First-principles data

r²SCAN+rVV10 + harmonic transition-state theory on rescaled r²SCAN geometries and vibrations gives interstitial N (N$_{\mathrm{i}}$) diffusion in Ni$_2$Al$_3$ in P$\bar{3}$m1, no. 164 (slowest direction, parallel to [001]) (remark: not checked against measurements; the lowest interstitial has a host atom off its site, which may take a high barrier to reach; in the undisturbed crystal it would dissolve less, bind to vacancies more strongly and perhaps move faster; the barrier within one plane is at rougher settings; one hop wasn't confirmed by a DFT saddle, so a barrier may be higher; reaching this path from the most stable site may cost more) a log₁₀ D (D in m²/s) at 100 °C of -34.5, a log₁₀ D (D in m²/s) at 400 °C of -22.0, a log₁₀ D (D in m²/s) at 800 °C of -16.2, an apparent activation energy of the diffusion coefficient at 400 °C of 2.07 eV and a log10 D$_0$ (D$_0$ in m²/s, T = 400 °C) of -6.5.